First-principles data

With ωB97M-V//ωB97X-D3(BJ), we obtain for the gas-phase abstraction TiCpCl3 + H → TiCpCl2 + HCl (remark: this method missed its lab check on transition metals' reaction enthalpies) a reaction enthalpy at 298 K of -105.8 kJ/mol, a Gibbs energy of reaction at 100 °C and 1 bar of -121.6 kJ/mol, a Gibbs energy of reaction at 200 °C and 1 bar of -125.3 kJ/mol, a Gibbs energy of reaction at 300 °C and 1 bar of -128.7 kJ/mol and a Gibbs energy of reaction at 400 °C and 1 bar of -131.8 kJ/mol.
Calculations on the gas-phase reaction HfCp2Cl2 + SiH(NH2)3 → HfHCp2Cl + SiCl(NH2)3 (second reactant: a molecular model of a hydride on nitride; surface modeled: silicon nitride) with PW6B95-D3(BJ)//ωB97X-D3(BJ) (remark: not checked against measurements) yield a reaction enthalpy at 298 K of 57.1 kJ/mol.
Calculations on the gas-phase ligand-exchange reaction MoCl5 + AlH3 → MoHCl4 + AlH2Cl with CCSD(T)//ωB97X-D3(BJ) (remark: not checked against measurements) yield a reaction enthalpy at 298 K of -108.4 kJ/mol.
Calculations on the gas-phase reaction BCl2(NEt2) → BCl2(NHEt) + C2H4 with CCSD(T)//PBE0-D3(BJ) (remark: not checked against measurements) yield a reaction enthalpy at 298 K of 77.7 kJ/mol.
Calculations on the gas-phase reaction Al(CH3)Cl2 → AlCl2 + CH3 with ωB97M(2)//PBE0-D3(BJ) (remark: not checked against measurements) yield a reaction enthalpy at 298 K of 353.5 kJ/mol.
With r2SCAN+rVV10//PBE0-D3(BJ), we obtain for the gas-phase reaction Co(iPr-amd)2 → Co(iPr-amd)(CH3) + CH3CH(CH3)NCNCH(CH3)CH3 (iPr-amd: N,N'-diisopropylacetamidinate) (remark: not checked against measurements) a reaction enthalpy at 298 K of 235.0 kJ/mol.
With CCSD(T)//ωB97X-D3(BJ), we obtain for the gas-phase reaction Si(CH3)3(N(CH3)2) + HOSiH2OSiH2OH → Si(CH3)3(OSiH2OSiH2OH) + HN(CH3)2 (second reactant: a molecular model of a pair of neighbouring silanols; surface modeled: silica) (remark: not checked against measurements) a reaction enthalpy at 298 K of -70.2 kJ/mol.
With ωB97M(2)//PBE0-D3(BJ), we obtain for the gas-phase reaction AlMe2(O2CH) → AlHMe2 + CO2 (remark: not checked against measurements) a reaction enthalpy at 298 K of 181.7 kJ/mol.
Calculations on the gas-phase reaction Al(N(CH3)2)2(hfac) → Al(CH3NCH2)(hfac) + HN(CH3)2 (hfac: hexafluoroacetylacetonate) with RPBE//PBE0-D3(BJ) (remark: not checked against measurements) yield a reaction enthalpy at 298 K of 231.2 kJ/mol.
With PBE0-D3(BJ), we obtain for the gas-phase reaction GaH2Et → GaH + C2H6 (remark: not checked against measurements) a reaction enthalpy at 298 K of 45.8 kJ/mol and a reaction entropy at 298 K and 1 bar of 114 J/(mol K).
Calculations on the gas-phase reaction AlH(CH3)Br → Al(CH3) + HBr with r2SCAN+rVV10//PBE0-D3(BJ) (remark: the same calculation in ωB97M-V missed its lab check) yield a reaction enthalpy at 298 K of 292.4 kJ/mol.
Calculations on the gas-phase reaction WF6 + Si(NH2)3 → WF5 + SiF(NH2)3 (second reactant: a molecular model of a K centre, which is a threefold Si with an unpaired electron; surface modeled: silicon nitride) with r2SCAN-D4//ωB97X-D3(BJ) (remark: not checked against measurements; the pair has a much lower bound form, so the molecule may stay on the site instead; strong spin-orbit coupling is left out) yield a reaction enthalpy at 298 K of -134.8 kJ/mol.